Simulation summary

| formula | symmetry | case | method | remark | result | experimental value |
|---|---|---|---|---|---|---|
| In3P2Sb(010) slab | No. 44 | d_slab = 19.3 Å | PBEsol+D3(BJ) | - | electron affinity 4.01 eV | - |
| InGa2Bi3 | No. 156 | neutral missing indium atom (v_{In}), simulation box of 24 atoms | DFT (PBE) | doubtful | density of states within about 0.4 eV of the Fermi level 0.387 states/eV per atom | - |
| ordered Al0.5Ga0.5As0.25P0.25Sb0.5 | No. 6 | neutral antisite aluminum on the antimony sublattice (Al_{Sb}) (site 2 of 2), simulation box of 32 atoms | DFT (PBE) | - | calculated gap between filled and empty levels 0.000 eV | - |
| ordered Sn0.8Ge0.2Se0.2Te0.8(11-20) slab | No. 160 | d_slab = 4.3 Å | DFT (PBEsol) | - | ionization energy 4.55 eV | - |
| Y4Hf2TiSnO14 | No. 12 | - | r2SCAN meta-GGA | - | mean electron mass 1.81 m_e | - |
| YSc2AlN4 | No. 160 | - | DFT-LDA | - | bulk modulus 219 GPa | - |
| PbGe | No. 216 | neutral missing germanium atom (v_{Ge}), simulation box of 32 atoms | vdW-DF-C09 | - | density of states within about 0.4 eV of the Fermi level 0.366 states/eV per atom | - |
| alpha-TeO2(001) slab | - | d_slab = 7.4 Å | DFT (PBEsol) | - | ionization energy 6.23 eV | - |
| SnSi2Ge3(010) slab | No. 44 | 12.3 Å slab, dangling bonds saturated with H | HSE06@PBE | - | calculated band gap 1.16 eV | - |
| Sn2SiGe3 | Cm | (010) surface, 4.2 Å film, hydrogen-capped | DFT (PBEsol) | - | surface energy relative to the bulk and H2 molecules 0.340 J/m² | - |
| Tl4H3F | - | atomically thin sheet | HSE03 | doubtful: it includes the strain energy of another functional's geometry | energy of mixing from TlF and TlH as such sheets 0.821 meV/atom | - |
| wurtzite InP(10-10) slab | - | d_slab = 10.8 Å | HSE06 hybrid DFT | - | ionization energy 5.53 eV | InP (F-43m): ionisation energy 5.7 eV (photoemission threshold) |
| wurtzite AlN(10-10) slab | - | d_slab = 10.8 Å | DFT (PBE) | - | electron affinity 2.95 eV | AlN (wurtzite, P63mc): electron affinity 1.9 eV (298 K) |
| 3R-MoS2 | R3m | sheet, 4 layers | HSE06@PBE | doubtful | electron affinity 4.07 eV | MoS2 (P63/mmc): electron affinity 4 eV |
| ordered Mg0.5Zn0.5Se(11-20) slab | No. 160 | d_slab = 8.2 Å | WC | - | calculated smallest direct gap 2.268 eV | - |
| PtTe | No. 166 | atomically thin sheet, thickness of 3 layers | LDA (VWN)+SOC | - | density of states within about 0.2 eV of the Fermi level 0.497 states/eV per atom | - |